compound, symmetry, case, method, remark, surface energy per unit area [J/m2]
(10-11)-oriented Ag2Cu2In surface, R-3m, 7.5 Å thick film, DFT (r2SCAN), -, 0.61
(110)-oriented AgAuCaIn surface, F-43m, 9.8 Å thick film, hybrid DFT (HSE06), doubtful: it includes the strain energy of another functional's geometry, 0.65
ScRu2Bi, Fm-3m, "(110) surface, 9.1 Å film", DFT-PBEsol, -, 1.68
(110)-oriented ordered Ta2W0.5Mo0.5 surface, P4/mmm, 6.8 Å thick film, PET-MAD-S 1.6 (machine-learned potential), -, 2.86
(010)-oriented Sc3SeTe surface, P21/m, 7.8 Å thick film, DFT (LDA), doubtful: it includes the strain energy of another functional's geometry, 1.31
(11-20)-oriented AlB2-type ScZn2 surface, -, 10.7 Å thick film, DFT (LDA), doubtful: it includes the strain energy of another functional's geometry, 1.77
(010)-oriented AsCsH surface, C2/m, 14.1 Å thick film, DFT (r2SCAN), -, 0.40
(100)-oriented IrTaZn2 surface, I-4m2, 6.3 Å thick film, r2SCAN+D3(BJ)+SOC, -, 2.45